DFT results

With PBEsol, we obtain for a single Si atom adsorbed on monolayer 1T-ZrS2 (remark: the same calculation in r2SCAN+rVV10 missed its lab check on barriers) a lowest-barrier direction's hop activation energy of 0.603 eV.